First-principles data

Within GGA-PBEsol, the band of the rock of CH3 bonded to N (mixed with the antisymmetric deformation of CH3 bonded to N; the highest in wavenumber of 3 such; 3 modes per cell) at the reacting site after the step Mg-O-H* + Hf(NMe2)4 → Mg-O-Hf(NMe2)3* + HNMe2 (earlier: MgCp2 binds at O-H and loses Cp as CpH, then H2O replaces the grafted group's Cp with OH, releasing CpH) on hydroxylated (101) face of α-cristobalite SiO2 with 4.9 OH nm⁻² present as single silanols (1.6 nm² surface cell) (remark: not checked against measurements; the product may have lower forms; rough, from few k-points) is found to have an IR band intensity per simulation cell (sum over both field directions parallel to the surface) of 92 km/mol.